LaAsO4 [I41/amd], at 16 GPa / PBE+D3(BJ) / cell volume per atom 14 A^3/atom
LuOs2Si2 [I4/mmm], (100)-plane biaxial strain: -3% / DFT-PBEsol / density of electronic states g(E) within roughly 0.2 eV on either side of the Fermi level 0.536 states/eV per atom / E_strained − E_unstrained 31.53 meV/atom / mean in-plane stress σ_∥ (positive = tensile) -10.61 GPa
GaAl4As5 [Imm2] / MACE-MPA-0+D3(BJ) (machine-learned potential) / cell volume per atom 23 A^3/atom
W3NbS7Se [P3m1], (0001)-plane biaxial strain: +2% / r2SCAN+D3(BJ) / calculated bandgap energy 0.0 eV
SnWS2Se2 [P3m1] / rVV10 / volumetric mass density 6.414 g/cm3 / avg. NN distance r_NN 2.582 angstrom / a-axis length 3.614 angstrom / lattice parameter c 12.01 angstrom / mean W-site bond distance (CN = 6) 2.560 angstrom
MgPb2S3 [Pmn2_1] / DFT-PBEsol / volumetric mass density 6.197 g/cm3 / avg. NN distance r_NN 2.661 angstrom / a-axis length 4.107 angstrom / length of lattice vector b 16.76 angstrom / lattice parameter c 4.163 angstrom / mean Pb-site bond distance (CN = 4) 2.892 angstrom
SnWO5 [Pm], +3.6% strain along [001], no Poisson relaxation / DFT-r2SCAN (remark: doubtful) / electron effective mass 0.44 m0
MnCo2 [P-3m1] / DFT-PBEsol / density of electronic states g(E) within roughly 0.4 eV on either side of the Fermi level 1.610 states/eV per atom